Simulation summary

Compound & Space group & System & Theory & Ionization potential (IP) [eV] & measured \\
\hline
trigonal Te & P3121 & (0001) surface, 11.9 Å film & BLYP & 4.90 & Te (P3121): ionisation energy = 4.9 eV (photoemission threshold) \\
Ag2CdSiSeTe3 & Cm & (0 1 0) surface, slab thickness = 4.4 Å & HSE06 & 5.67 & - \\
ScMoO4F & C2/m & (0 0 1) surface, slab thickness = 14.8 Å & HSE06 & 10.13 & - \\
KZnP & P63/mmc & (11-20) surface, slab thickness = 6.1 Å & PBEsol & 4.01 & - \\
baddeleyite-type TaNO & - & (1 1 0) surface, slab thickness = 3.5 Å & HSE12 & 6.58 & - \\
InRhBr6 & C2 & sheet, 2 layers & sX-LDA & 7.80 & - \\
α-CsReO4 & I41/amd & (0 0 1) surface, slab thickness = 11.0 Å & PBEsol & 7.43 & - \\
CsLaTe2 & R-3m & (11-20) surface, slab thickness = 9.4 Å & r²SCAN & 4.42 & - \\
MgCd2HgTe4 & R3m & (11-20) surface, slab thickness = 9.2 Å & HSE06 & 5.77 & - \\
AlBAs2 & R3m & (11-20) surface, 3.7 Å film & TASK & 5.55 & - \\
RbGeF2Cl & P21/m & (010) surface, 15.0 Å film & optB88-vdW & 6.04 & - \\
MgCd3STe3 & R3m & (11-20) surface, slab thickness = 4.5 Å & HISS & 6.48 & - \\
KBa2BiO5 & Immm & (010) surface, 12.9 Å film & HISS+SOC & 6.19 & - \\
KMoPO5Cl & P4/nmm & (1 0 0) surface, slab thickness = 9.7 Å & LDA & 4.91 & - \\
Ba2YNbO6 & Fm-3m & (1 1 0) surface, slab thickness = 8.9 Å & PBEsol & 5.36 & - \\
MgTiO3 & P-1 & (1 0 0) surface, slab thickness = 5.0 Å & r²SCAN & 6.07 & - \\